{"compound": "polar orthorhombic (Pca21) HfO2", "system": "(011) film at -1% biaxial strain, uniform polarization reversal with oxygen crossing the cation planes, through Pbcm", "method": "r2SCAN+rVV10", "remark": "this method missed its lab check; real films switch at far lower fields", "intrinsic Ec from the steepest slope of the path (forward) [MV/cm]": 17.9, "Ec,int from the path's maximum slope, backward direction [MV/cm]": 18.0}